First-principles data

Q: What does binary-encounter-Bethe (BEB) theory on G0W0 levels//ωB97X-D3(BJ) give for gaseous GeMe2(NH2) (name: amidodimethylgermanium) (remark: not checked against measurements)?
A: The total ionisation cross section σ_ion for 8 eV electrons is 0.127 Å², the total ionisation cross section σ_ion for 10 eV electrons is 0.475 Å², the total ionisation cross section σ_ion for 12 eV electrons is 1.13 Å², the total ionisation cross section σ_ion for 15 eV electrons is 2.59 Å², the total ionisation cross section σ_ion for 20 eV electrons is 5.70 Å² and the total ionisation cross section σ_ion for 30 eV electrons is 9.89 Å².

Q: What does r2SCAN give for an O atom (bonded to 1 Ga and 2 Zn; 3.43 Å from the defect) at interstitial H (charge +1; as a hydroxyl; nearest metals Zn at 2.5 Å, Zn at 2.6 Å, Zn at 2.6 Å, Zn at 2.7 Å and Zn at 2.7 Å) in amorphous GaZnO_x (Ga/Zn = 1/5) (remark: such values missed their lab check; a learned potential made the glass; includes a lasting rearrangement of the glass)?
A: The electric quadrupole coupling constant C_Q of the O-17 nucleus is 2.48 MHz and the η_Q is 0.86.

Q: What does PBEsol give for magnesium-doped HfO2, antipolar orthorhombic phase (Pbca), 6.25% of cation sites doped, 3.12% of oxygen sites vacant as compensation (clamped to the polar phase's (001) plane at -2% biaxial strain, in its own lowest orientation, one quasi-random Hf30Mg2O62 cell) (remark: not checked against measurements)?
A: The shortest axis of the pseudocubic unit cell is 4.923 angstrom, the b_pc (a_pc ≤ b_pc ≤ c_pc) is 5.099 angstrom and the pseudocubic long-axis length is 5.210 angstrom.

Q: What does HSE06 give for carbon substituted for silicon near the interface of SiO2 with the (1-100) face of 4H-SiC (1.3 Å into the 4H-SiC from interface 2, at a site bonded to 3 C + 1 O) (remark: one site in one model; one charge is only metastable; this method missed its lab check)?
A: The E(-1/-2) − E_V in terms of the 4H-SiC valence band edge is 3.45 eV, the energy of the 4H-SiC CBM above the -1/-2 transition level is -0.32 eV, the defect level (-1/-2) above E_V of a-SiO2 is 5.95 eV and the CTL (-1/-2) depth below the a-SiO2 CBM is 1.53 eV.

Task: estimate the r2SCAN result for interstitial O in cubic Y2O3 [Ia-3] (net spin 0 μB at charge +2 and 1 μB at charge +1) (remark: one charge would lose its carrier to a band; from an extrapolated curve; such values missed their lab check).
Answer: Franck–Condon shift d_FC in charge state +2, from the geometry of charge state +1 1.51 eV

Q: What does HSE06 on r2SCAN geometries give for an O atom (bonded to 3 In; 3.39 Å from the defect) at interstitial H (charge +1; as a hydroxyl; nearest metals Ga at 2.3 Å, In at 2.7 Å, Ga at 3.1 Å, In at 3.3 Å and Ga at 3.3 Å) in amorphous InGaO_x (In/Ga = 1/2) (remark: such values missed their lab check; a learned potential made the glass)?
A: The electric quadrupole coupling constant C_Q of the O-17 nucleus is 4.69 MHz.

Q: What does r2SCAN+rVV10 give for polar Pca2₁ Hf0.5Zr0.5O2 with cation-site fractions of 3.12% Ge and 3.12% Ti (stress-free, one quasi-random Hf15Zr15GeTiO64 cell, uniform polarization reversal with the polar and spacer layers swapping roles) (remark: another path to the same state is lower)?
A: The volume per cation at the transition state is 35.34 Å3 and the calculated energy band gap (at the transition state) is 3.8 eV.

Task: estimate the DD-r2SCAN result for the (Pt_Si + S_Si) complex in diamond cubic Si [Fd-3m] (in its lowest form at each charge) (remark: the spin is unsure).
Answer: (1+/0) thermodynamic transition level above the valence band edge 0.66 eV, pressure coefficient of ε(+1/0) − E_V -3 meV/GPa and linear pressure coefficient of E_CBM − ε(+1/0) -14 meV/GPa

Q: What does DD-RSH-CAM give for Ca on In's site in InAl3P4 [P-43m] (an ordered alloy)?
A: The Ca–P nearest-neighbour bond length for charge +1 is 2.69 angstrom, the Δr(Ca) from the lattice site, q = +1 is 0.26 angstrom, the Ca–P nearest-neighbour bond length for charge 0 is 2.68 angstrom, the Δr(Ca) from the lattice site, q = 0 is 0.25 angstrom, the Ca–P nearest-neighbour bond length for charge -1 is 2.66 angstrom and the Δr(Ca) from the lattice site, q = -1 is 0.02 angstrom.

Task: estimate the binary-encounter-Bethe (BEB) theory on G0W0 levels//ωB97X-D3(BJ) result for gaseous CaH2 (name: calcium dihydride) (remark: not checked against measurements).
Answer: incident electron energy at maximum ionization cross section 39 eV

Q: What does r2SCAN give for the (Al_Si + Ti_Hf) complex in HfSiO4 [I4_1/amd] (in its lowest form at each charge) (remark: not checked against measurements)?
A: The relaxation volume of the defect with charge -1, electron chemical potential at the VBM is -1.2 Å3, the V_rel (q = -1, E_F = CBM) is -5.2 Å3, the dE_f/dε_∥ ((001) biaxial strain, tension positive, charge state -1, E_F = E_VBM) is 116 meV/%, the dE_f/dε for uniaxial stress ∥ [100] (ε > 0 in tension, q = -1, E_F = E_VBM, min. over orientations) is 52 meV/% and the formation energy change per unit tensile strain under [100] uniaxial stress, highest value over orientations, q = -1, E_F at the valence band maximum is 58 meV/%.

Task: estimate the r2SCAN ΔSCF result for an In atom (neighbours O at 2.04, 2.09, 2.18, 2.19 and 2.33 Å; nearest metal Zn at 3.15 Å; 2.38 Å from the defect) at an O vacancy (charge +2; the missing O was bonded to 1 In, 1 Ga and 1 Zn; nearest metals Zn at 2.2 Å, In at 2.4 Å, Ga at 2.7 Å, Ga at 3.2 Å and Ga at 3.8 Å) in amorphous 1:4:1 indium-gallium-zinc oxide (remark: not checked against measurements; a learned potential made the glass; without the cell's charged background, about 0.2 eV higher per unit of positive charge).
Answer: indium 3d core-level binding energy minus its mean value in the film without defects 0.70 eV